Relaxed structures from a DFT study of the gas-phase protolysis PtF5I + HI → PtF4I2 + HF

They can include metastable forms and fragments. Learned potentials proposed many of the starting structures.

A free molecule (5 F, 1 I and 1 Pt atoms, triplet), relaxed in ωB97X-D3(BJ):
7
pbc="F F F"
Pt 0.096 -0.022 -0.031
F -0.231 0.851 -1.649
F -0.518 -1.629 -0.774
F 0.694 1.588 0.717
F 1.852 -0.418 -0.603
F 0.429 -0.896 1.585
I -2.322 0.526 0.755

A free molecule (5 F, 1 I and 1 Pt atoms, singlet), relaxed in ωB97X-D3(BJ):
7
pbc="F F F"
Pt -0.1 0.02 0.024
F -0.248 1.09 -1.507
F 0.431 1.51 1.016
F -0.637 -1.47 -0.966
F -1.903 0.377 0.46
F 0.07 -1.056 1.549
I 2.387 -0.472 -0.575

A free molecule (4 F, 2 I and 1 Pt atoms, triplet), relaxed in ωB97X-D3(BJ):
7
pbc="F F F"
Pt -0.001 0 0
F 1.928 0.114 -0.158
F -0.174 1.719 -0.879
F 0.172 -1.727 0.866
F -1.929 -0.107 0.172
I -0.125 -1.153 -2.257
I 0.129 1.154 2.256

A free molecule (4 F, 2 I and 1 Pt atoms, singlet), relaxed in ωB97X-D3(BJ):
7
pbc="F F F"
Pt 0.045 0.055 -0.073
F -0.341 1.702 -0.946
F -1.014 -0.901 -1.39
F 1.093 0.996 1.263
F 1.599 -0.166 -1.151
I 0.686 -2.167 1.004
I -2.067 0.482 1.293

The products' complex (5 F, 1 H, 2 I and 1 Pt atoms, triplet), relaxed in ωB97X-D3(BJ):
9
pbc="F F F"
Pt 0.336 -0.577 -0.024
F 2.001 0.396 -0.202
F 1.213 -1.898 1.052
F -0.57 0.785 -1.146
F -1.33 -1.556 0.111
F -1.309 2.321 0.501
I 0.916 -1.91 -2.136
I -0.192 0.664 2.142
H -1.066 1.775 -0.297

An intermediate (5 F, 1 H, 2 I and 1 Pt atoms, triplet), relaxed in ωB97X-D3(BJ):
9
pbc="F F F"
Pt -0.157 -0.021 -0.293
F -0.978 0.941 -1.7
F 1.431 -0.172 -1.365
F 0.724 -0.931 1.253
F -1.701 0.275 0.905
F 1.234 1.827 0.058
I -1.188 -2.166 -1.063
I -1.116 -1.126 2.812
H 1.752 1.373 -0.608

The reactants' complex (5 F, 1 H, 2 I and 1 Pt atoms, triplet), relaxed in ωB97X-D3(BJ):
9
pbc="F F F"
Pt -0.626 0.122 -0.556
F -1.194 0.716 -2.263
F -1.316 -1.639 -0.932
F 0.144 1.848 -0.135
F 1.111 -0.401 -1.242
F 0.035 -0.498 1.228
I -2.869 0.793 0.34
I 2.422 -0.428 0.973
H 2.293 -0.513 2.586
